- the 180° domain wall on (10-10) in wurtzite CuBr, the zigzag inversion boundary IDB*: r²SCAN+rVV10 mean bond length of Cu (inside a domain) 2.432 Å, mean bond length of Cu (at the wall) 2.486 Å, mean bond length of Cu (at the moving wall's transition state) 2.493 Å